Simulation summary

compound	space group	method	total magnetic moment per atom [μB per atom]
Rb2CuHCl6	I4/mmm, no. 139	r²SCAN+rVV10	0.00